Calculated properties

Task: estimate the r2SCAN+U result for Na2UF6 (space group P-3).
Answer: energy offset of the next same-spin conduction band 0.00 eV, mh* (DOS) 40 m_0, effective density of states in the valence band at room temperature 6.2e+21 cm⁻³ and energy separation to the next valence band of the same spin 0.06 eV

Q: What does r2SCAN meta-GGA give for Mo2Fe5SiB2 (space group P4/mbm)?
A: The Mo 4d partial density of states at the Fermi level per eV per Mo atom is 0.89, the Fe 3d partial density of states at the Fermi level per eV per Fe atom is 0.73, the Si 3p partial density of states at the Fermi level per eV per Si atom is 0.065 and the B 2p partial density of states at the Fermi level per eV per B atom is 0.077.

Task: estimate the r2SCAN meta-GGA result for orthorhombic Fe₃CoRh₂ (space group No. 65).
Answer: local magnetic moment on Co 2.02 μB

Task: estimate the r2SCAN meta-GGA result for monoclinic Li₂Mg₅H₁₂ (space group No. 12).
Answer: CBM effective mass 0.47 m_0

Task: estimate the r2SCAN meta-GGA result for orthorhombic NaLiGe₄O₉ (space group No. 29).
Answer: CBM effective mass 0.41 m_0

Q: What does r2SCAN+rVV10 give for hexagonal Y₆NiSb₂ (space group No. 189)?
A: The theoretical VBM–CBM gap is 0.00 eV.

Task: estimate the r2SCAN meta-GGA result for orthorhombic Ca₂Ag₉Zn₃ (space group No. 21).
Answer: intraband plasma frequency 5.17 eV, root-mean-square Fermi velocity 7.42 ×10⁵ m/s, product of resistivity and mean free path 15.1 ×10⁻¹⁶ Ω m², smallest intraband plasma frequency 4.99 eV, largest intraband plasma frequency 5.41 eV and ρ0λ along the best axis 14.0 ×10⁻¹⁶ Ω m²

Task: estimate the r2SCAN+rVV10 result for rhombohedral PuH₂Cl (space group No. 166).
Answer: electron occupation of the 6d subshell per plutonium atom 2.0, electron occupation of the 5f subshell per plutonium atom 5.3, occupied Pu 5f band center relative to the valence band maximum -0.79 eV, electron occupation of the 1s subshell per hydrogen atom 1.0, occupied H 1s band center relative to the valence band maximum -3.69 eV and electron occupation of the 3p subshell per chlorine atom 5.2

Q: What does r2SCAN meta-GGA give for monoclinic KBaGdMo₃O₁₂ (space group No. 5)?
A: The atomic volume is 15.2 Å³/atom.

Task: estimate the r2SCAN meta-GGA result for SrCa6O(PO4)4 (space group R-3m).
Answer: elastic stiffness constant C11 171 GPa, elastic stiffness constant C12 77.8 GPa, elastic stiffness constant C13 60.7 GPa, elastic stiffness constant C33 160 GPa, elastic stiffness constant C44 53.6 GPa and elastic stiffness constant C14 -19.2 GPa

Task: estimate the r2SCAN+U result for Sc2V4O9 (space group P2/c).
Answer: net spin moment 0.00 μB per atom

Q: What does r2SCAN meta-GGA give for tetragonal HfRhPtGa (space group No. 119)?
A: The interband ε2 at 3 eV is 17 and the interband ε2 at 5 eV is 13.

Task: estimate the r2SCAN meta-GGA result for tetragonal La₂MgInN (space group No. 123).
Answer: absorptive part ε2 of the interband dielectric function averaged from 800 to 2500 nm 23

Q: What does r2SCAN meta-GGA give for rhombohedral Ca₄PtO₆ (space group No. 167)?
A: The me* in the ab plane is 2.6 m_0 and the electron m* (∥ c) is 3.7 m_0.

Q: What does r2SCAN meta-GGA give for tetragonal Sc₂PdGa₂ (space group No. 127) (remark: metallic, and in good metals electrons carry most of the heat)?
A: The B/G is 1.97, the P-wave velocity VP is 5.30 km/s, the sound velocity vT (shear mode) is 2.92 km/s, the mean acoustic wave velocity is 3.25 km/s, the Debye temperature (ΘD) is 369 K and the minimum lattice contribution to the thermal conductivity is 0.90 W/(m K).

Task: estimate the r2SCAN+rVV10 result for orthorhombic Ba₂AlTiTe₅ (space group No. 36).
Answer: electron density-of-states effective mass 6.9 m_0, effective DOS Nc (T = 300 K) 4.6e+20 cm⁻³, energy offset of the next same-spin conduction band 0.00 eV, separation between the spin-up and spin-down conduction band minima 0.33 eV, mh* 3.5 m_0 and mh* (DOS) 6.1 m_0